Calculations on HfPtS4 [P2/m] ((100) plane strained biaxially by +1.5%, remaining dimensions unchanged) with MS2 yield a direction-averaged hole mass mh (harmonic mean) of 0.759 mₑ.
With PBEsol, we obtain for SnGe5N8 [Pm] (-1.2% biaxial strain in the (001) plane) (remark: doubtful) a direction-averaged hole mass mh (harmonic mean) of 2.992 mₑ.
With r2SCAN, we obtain for MgPbZr2S6 [Pmm2] a direction-averaged hole mass mh (harmonic mean) of 0.991 mₑ.
With r²SCAN+rVV10, we obtain for YSc4InN6 [Cm] a direction-averaged hole mass mh (harmonic mean) of 0.426 mₑ.
Calculations on Ga3PAs2 [Cm] (-2.4% uniaxial strain along [001]) with PBE+D3(BJ) yield a direction-averaged hole mass mh (harmonic mean) of 0.155 mₑ, an energy difference ΔE with respect to the unstrained lattice of 3.885 meV atom⁻¹ and a uniaxial stress (tension positive) of -2.265 GPa.
With rev-vdW-DF2, we obtain for WMo3S3Te5 [Pm] (+1.6% biaxial strain in the (001) plane) a direction-averaged hole mass mh (harmonic mean) of 1.436 mₑ, an energy difference ΔE with respect to the unstrained lattice of 6.163 meV atom⁻¹ and a mean biaxial stress (tension positive) of 2.722 GPa.
Calculations on Hf3ZrS6Se2 [Pm] (+3% biaxial strain in the (001) plane) with PBE+D3(BJ) yield a direction-averaged hole mass mh (harmonic mean) of 0.624 mₑ, an energy difference ΔE with respect to the unstrained lattice of 18.23 meV atom⁻¹ and a mean biaxial stress (tension positive) of 4.261 GPa.
With r²SCAN+D3(BJ), we obtain for GeSSe [P3m1] (remark: doubtful) a direction-averaged hole mass mh (harmonic mean) of 0.512 mₑ.
Calculations on a sheet of InBiSb4Se6Te3 (both in-plane lattice constants changed by +4.8%) with r²SCAN+D4 yield a direction-averaged hole mass mh (harmonic mean) of 0.944 mₑ.
With vdW-DF, we obtain for KCNSe [Pbcm] (remark: doubtful) a direction-averaged hole mass mh (harmonic mean) of 1.624 mₑ.
Calculations on CdZnS2 [P3m1] (+3% uniaxial strain along [11-20]) with GLLB-SC yield a direction-averaged hole mass mh (harmonic mean) of 0.495 mₑ.
Calculations on lead zirconate titanate 50/50 [P4mm] (+1.2% (001) biaxial strain) with GLLB-SC yield a direction-averaged hole mass mh (harmonic mean) of 0.691 mₑ.
Calculations on Cd2ZnTe3 [I-4m2] with PBEsol yield a direction-averaged hole mass mh (harmonic mean) of 0.151 mₑ, a G_Hill of 16.72 GPa, a VRH-averaged elastic modulus E of 44.54 GPa, an elastic stiffness coefficient c11 of 70.40 GPa and an elastic stiffness coefficient c12 of 24.33 GPa.
Calculations on double perovskite Cs2AgAsCl6 with PBE yield a direction-averaged hole mass mh (harmonic mean) of 0.447 mₑ, a G_Hill of 9.27 GPa, a VRH-averaged elastic modulus E of 24.79 GPa, an elastic stiffness coefficient c11 of 35.62 GPa and an elastic stiffness coefficient c12 of 20.35 GPa.
With PBE+D3(BJ)-ATM, we obtain for scandium orthophosphate [I-4] (remark: doubtful) a direction-averaged hole mass mh (harmonic mean) of 2.975 mₑ.
Calculations on zinc metasilicate [Cm] (+2% [001] uniaxial strain) with PBE+D3 (remark: doubtful) yield a direction-averaged hole mass mh (harmonic mean) of 1.437 mₑ.